Calculated properties

| Crystal | Symmetry | System | Functional | Remark | Result |
|---|---|---|---|---|---|
| AlCu (10-10) surface | R-3m, #166 | film thickness 4.0 Å | PBEsol | - | mean nearest-neighbour distance 2.473 Å; height difference between the highest and lowest nuclei in the film 2.493 Å; shortest interatomic distance 2.462 Å |
| α-Sr2VO4 | I4/mmm | - | PBE | - | net spin moment 0.1 μ_B/atom |
| rock salt ZnO (001) surface | Fm-3m, #225 | film thickness 10.7 Å | MS2 | doubtful: it includes the strain energy of another functional's geometry | γ$_{surf}$ 0.8 J m-2 |
| Sn$_{2}$SiGeO$_{8}$ | Immm, #71 | - | PBEsol | doubtful: it includes the strain energy of another functional's geometry | heat of formation -1.9 eV atom⁻¹ |